First-principles data

DFT-HSE06 gives LiGaBO3 [#2] a calculated direct band gap of 5.49 eV, a calculated density of 3.21 g/cc and an energy relative to competing phases of -25 meV per atom.